First-principles data

compound  symmetry  theory  enthalpy of formation [eV per atom]
CsNa$_2$YBi$_2$  P-3m1, #164  DFT (r2SCAN)  -0.63
Zr$_2$OsIrSb  P3m1, #156  DFT (r2SCAN)  -0.65
BaSr$_2$Cu$_3$O$_6$  P6/mmm, #191  r²SCAN+U  -1.68
Ni$_4$Pd$_{11}$ZnSe$_2$  P4/mmm, #123  DFT (r2SCAN)  -0.14
Sc$_2$Ge$_5$  C2/m, #12  DFT (r2SCAN)  -0.42
CaPd$_2$O$_2$(SeO$_4$)  P2$_1$/m, #11  DFT (r2SCAN)  -1.20
CuGeC  P-3m1, #164  DFT (r2SCAN)  0.35
Fe$_4$RhPd  P3m1, #156  DFT (r2SCAN)  -0.08